As measured, FePd3 (Pm-3m) has a band gap of 0 eV (a metal, no gap). Within DFT (LDA), FePd3 (R-3m) is found to have a calculated band gap Eg of 0.00 eV.